LDA run on P2PbSn (space group P3m1) finished: V/N = 29 Å3/atom
PBEsol run on Ge3LaRh (space group I4mm) finished: electronic density of states near the Fermi level (within about 0.2 eV) = 0.329 states/eV per atom, isotropically averaged Drude plasma energy = 3.909 eV, intraband plasma frequency ωp (E ∥ ab) = 3.900 eV, intraband plasma energy for polarisation parallel to the c axis = 3.927 eV, ρ0λ averaged over transport directions = 19.74 10⁻¹⁶ Ω m², in-plane ρλ product = 20.24 10⁻¹⁶ Ω m²
PBE run on Co3NiSi8 (space group R-3m), uniaxially strained by -3% along [1-100] finished: electronic density of states near the Fermi level (within about 0.4 eV) = 0.273 states/eV per atom, strain energy per atom = 7.405 meV per atom, uniaxial stress (tension positive) = -6.124 GPa
PBE run on Ga2InO6Sc (space group R3), -0.75% biaxial strain parallel to (0001) finished: average electron effective mass = 0.31 m_0
PBEsol run on Al3AsSb2 (space group I-4m2) finished: speed of sound (shear waves, polycrystal) = 2.772 km/s, Debye temperature from elastic constants = 305.9 K
PET-OMat-S (machine-learned potential) run on Cl12Cs4GeZr (space group R-3m) finished: bulk elastic modulus = 9 GPa
PBEsol run on Al2GaInO6 (space group Cm), +1.5% [001]/[010] shear strain finished: hole conductivity effective mass (directional harmonic mean) = 3.967 m_0, strain energy per atom = 0.259 meV per atom, tangential stress = 0.498 GPa
PBE run on Hg2BiBr (space group R-3m) finished: electronic density of states near the Fermi level (within about 0.2 eV) = 0.472 states/eV per atom, average electron speed at the Fermi level = 5.714 10⁵ m/s
rSCAN run on Bi2S3, 2D form, strained +2.4% along both in-plane axes finished: E_vac − E_VBM = 6.8 eV
PBEsol run on HfLaLiO6Ti (space group F-43m) finished: V/N = 12 Å3/atom
HSE06@PBE run on Ge2SiN4 (space group I-42d), -2.4% biaxial strain in the (001) plane finished: theoretical energy band gap = 4.3 eV
PET-MAD-S 1.6 (machine-learned potential) run on NaCsGeBr6 (space group F-43m) finished: VRH shear modulus G = 6.39 GPa, E_VRH = 16.73 GPa, elastic tensor component C11 = 28.50 GPa, elastic tensor component C12 = 7.73 GPa, elastic tensor component C44 = 4.56 GPa, νH = 0.310
PBEsol run on cubic BiK3 (space group Fm-3m) finished: VRH shear modulus G = 6.80 GPa, E_VRH = 17.36 GPa, elastic tensor component C11 = 15.90 GPa, elastic tensor component C12 = 11.51 GPa, elastic tensor component C44 = 13.81 GPa
PET-MAD-S 1.6+D3(BJ) (machine-learned potential) run on Y2ScInN4 (space group R3m) finished: elastic tensor component C44 = 96.37 GPa, νH = 0.236, longitudinal sound velocity vl (polycrystalline) = 7.120 km/s, speed of sound (shear waves, polycrystal) = 4.183 km/s, Debye temperature from elastic constants = 585.0 K
MS2 run on Ag3Cu3Sn2 (space group Pmm2) finished: electronic density of states near the Fermi level (within about 0.2 eV) = 0.280 states/eV per atom
r2SCAN run on Ge2NiO7Rb3 (space group C2/c) finished: largest atomic spin magnetic moment = 1.950 μ_B